Simulation summary

compound	symmetry	case	theory	remark	result
oxidation of the Si–Ge linkage in the SiGe model compound Si(OH)3–GeH3 with AcOOH in H2O	-	3 further explicit waters, etchant at 1 mol/L, multistep oxidation	LC-ωPBE-D3(BJ)/SMD//B3LYP-D4	this method missed its lab check; ωB97M-V's barriers for Ge and SiGe are far above those from measured etch rates	Δ‡G at 25 °C (greatest increase from the reactants or any preceding local minimum) 91.7 kJ mol⁻¹; decadic logarithm of the Eyring–Polanyi rate per bond in s⁻¹ at 25 °C with etchant at 1 mol dm⁻³ -3.3
Si(100)-(2×1), with one H on each dimer atom	-	band of the rock of CH3 bonded to C (mixed with the C-C stretch of CH3 bonded to C; N-C stretch of CH3 bonded to N; the 3rd highest in wavenumber of 4 such; one mode per cell) at the reacting site after the step Si-H* + Hf(NEtMe)4 → Si-Hf(NEtMe)3* + HNEtMe, 1.2 nm² cell	r2SCAN+rVV10	not checked against measurements; this method's intensities are noisy on Si and Ge, and weak ones by twofold or more; the product may have lower forms	infrared intensity I⊥ (per cell, field perpendicular to the surface plane) 0.5 km/mol
the gas-phase ligand exchange Ru(EtCp)(dmpd) + Al(CH3)3 → Ru(EtCp)(CH3) + Al(dmpd)(CH3)2	-	dmpd: 2,4-dimethylpentadienyl	ωB97X-D3(BJ)	-	entropy of reaction at 298 K and 1 bar 41.9 J/(mol K); ΔZPE of reaction -8.1 kJ mol⁻¹
the gas-phase dissociation Si(iBu)F3⁻ → Si(iBu)F2⁻ + F	-	-	ωB97M-V//ωB97X-D3(BJ)	not checked against measurements; the ion is at best metastable; a dipole-bound anion wouldn't show in this basis	E_diss at 0 K 4.42 eV
Cl-covered Ni(111) at a coverage of 9.6 Cl atoms/nm², starting from the clean surface	-	removal of one surface atom as Ni(g), 0.62 nm² cell	rev-vdW-DF2//r2SCAN+rVV10	not checked against measurements; an upper bound	lowest-energy removal cost among the sites examined, any ligands taken off the surface 5.02 eV
outward diffusion of S at the Al(111) surface	-	2.0 S atoms/nm², from its most stable site up to 2.15 Å deep to that on the surface	RPBE on rescaled rev-vdW-DF2 geometries	not checked against measurements; a host atom moved far off its site	overall energy barrier without zero-point correction 0.11 eV
monoclinic hafnium oxide	-	S substituting for O (SO), on the O site with 3 Hf neighbours at a mean 2.08 Å, net spin 0 μB at charge +2 and 1 μB at charge +1	DD-r2SCAN + one-dimensional multiphonon theory with HSE06 coupling	it has rearranged away from the named sites; a lower electronic state was found; one charge is never the lowest (negative U); the host also self-traps holes; such values missed their lab check badly, and real capture can be far faster	hole capture cross section by direct multiphonon emission at room temperature for the defect in charge state +1 4.9e-18 cm²
gas-phase dissociative ionization e⁻ + SiH3(iPr) → SiH2(iPr) + H⁺ + 2 e⁻	-	-	CCSD(T)//ωB97X-D3(BJ)	not checked against measurements	thermochemical threshold at 0 K 17.53 eV
an adlayer of SiCl on Si-terminated IrSi(011) (axes b < a < c)	-	1.57 nm² cell	rev-vdW-DF2	at best metastable in rev-vdW-DF2	WF at 8.9 per nm² 5.59 eV; mean Bader charge per adsorbate at 8.9 per nm² 0.24 e
amorphous InGaZnO4 of low density (5.24 g/cm³)	-	In atom (bonded to 5 O; 3.70 Å from the defect) at interstitial H (charge -1; as H on metal; nearest metals In at 1.8 Å, Zn at 2.7 Å, Zn at 2.7 Å, Ga at 2.9 Å and Ga at 3.3 Å)	LAK on r2SCAN geometries	such values missed their lab check, which had only other elements; a learned potential made the glass; usually not the lowest form at this charge	¹¹⁵In nuclear quadrupole coupling constant (C_Q) 173 MHz
B at the coincidence boundary between Mo (110) and Ru (0001)	-	one solute atom per 1.05 nm², matched at 15:16 surface cells, rotated by 24.7°, Ru strained by 3% and 0.9%	GGA-PBEsol	the same calculation in r2SCAN missed its lab check; an idealized interface, with no sites tried inside the Ru	ΔW_sep per solute atom (Rice-Wang), solute on the Mo fracture surface, negative for embrittlement 0.32 eV
monoclinic YAl3N4	Cm	Si substituting for N (SiN), an ordered alloy, on the 2a site with 4 Al neighbours at a mean 2.02 Å	r²SCAN	a lower state may be missing	no. of unpaired electrons for defect charge +5 0.0; no. of unpaired electrons for defect charge +4 1; no. of unpaired electrons for defect charge +3 0.0; no. of unpaired electrons for defect charge +2 1; no. of unpaired electrons for defect charge +1 0.0; no. of unpaired electrons for defect charge 0 1
EI fragmentation pathway IrS + e⁻ → Ir⁺ + S + 2e⁻ (gas phase)	-	-	r2SCAN-D4//ωB97X-D3(BJ)	not checked against measurements; includes a large, rough spin-orbit shift; a ground state's spin is unsure	thermochemical threshold at 0 K 13.46 eV
hexagonal AlN (aluminum nitride)	P6_3mc	P on N's site at the I2 stacking fault on (0001), charge 0	HSE06 on r2SCAN geometries	not checked against measurements	ΔE_seg (site adjacent to the fault plane, nearest position, negative = segregation favored) -0.293 eV
antipolar orthorhombic Hf0.5Zr0.5O2 (Pbca) with 3.12 cat.% Al, 3.12 cat.% Ga and charge-compensating oxygen vacancies (1.56% of O sites)	-	stress-free, one quasi-random Hf15Zr15AlGaO63 cell	r2SCAN+rVV10	-	effective coordination of Ga atoms 5.0; mean bond length around Ga 1.999 angstrom; effective coordination of O atoms 3.4; mean bond length around O 2.121 angstrom
layered hexagonal (held flat) GaN with Sc on 25% of the cation sites, with the dopants confined to every second basal plane	-	stress-free, Ga36Sc12N48 cell	r²SCAN	the same calculation in HSE06 missed its lab check	computed band-gap energy (counting any defect levels) 1.4 eV